manganese cobalt iridium silicide (Mn3Co2IrSi6) in C2/m, No. 12
functional: optB88-vdW
remark: doubtful: it includes the strain energy of another functional's geometry
E_mix (ref. MnCoSi2 and MnIrSi2, both P4/mmm): 7.968 meV per atom